| crystal | symmetry | case | theory | remark | result |
|---|---|---|---|---|---|
| amorphous indium-zinc oxide (1:1 In:Zn) | - | O atom (neighbours Zn at 1.92 Å (which has 4 O), Zn at 2.07 Å (4 O), In at 2.11 Å (5 O), In at 2.43 Å (5 O); 2.37 Å from the defect) at interstitial H (charge -1; as H on metal; nearest metals In at 1.8 Å, In at 1.9 Å, Zn at 2.9 Å, Zn at 3.0 Å and Zn at 3.2 Å) | r²SCAN | not checked against measurements; a learned potential made the glass; usually not the lowest form at this charge; without the cell's charged background, about 0.2 eV higher per unit of positive charge; with the core hole its sign may differ | initial-state O 1s core-level shift (CLS) from the mean O binding energy in the defect-free film -0.03 eV; initial-state O 1s core-level binding energy shift relative to the same atom in the defect-free structure -0.47 eV |
| wurtzite AlN | No. 186 | scandium incorporated on the aluminum sublattice adjacent to boron incorporated on the aluminum sublattice (Sc_Al–B_Al), q = +1, S = 1/2, approximate Cs symmetry | r2SCAN on HSE06 geometries | - | total spin population on the Al atoms 0.01 electrons; total spin population on the B atoms 0.00 electrons; total spin population on the N atoms 1.00 electrons; total spin population on the Sc atoms 0.00 electrons |
| α-cristobalite SiO2(101) with 4.9 single silanols per nm² | - | reaction O-GaEt2* + N2H4 → O-GaEt(NHNH2)* + C2H6 (co-reactant's ligand exchange; following O-H* + GaEt3 → O-GaEt2* + C2H6; the grafted Ga is bonded to one O and one OH of the surface), 1.63 nm² cell | HSE06-D3(BJ)//r2SCAN+rVV10 | not checked against measurements; includes a rearrangement of the surface | ΔE_ads of the pre-reaction complex (negative when bound) -1.15 eV |
| monoclinic BiSbTe3 | No. 10 | tin incorporated on the antimony sublattice (Sn_Sb), ordered structure, atoms exchanged with the bulk elements | rev-vdW-DF2 with HSE06 band edges | an unsure finite-size correction; not checked against measurements | energy of defect formation with the Fermi level at the gap centre -0.37 eV; equilibrium charge state for a mid-gap Fermi level -1 e |